AgSn(110) surface (I4/m), 7.5 Å film by mTASK => N(E) within ~0.2 eV of EF 0.321 states/eV per atom
V₄CrIr₅(101) surface (P4/mmm), 10.7 Å film by r²SCAN+rVV10 => N(E) within ~0.2 eV of EF 0.901 states/eV per atom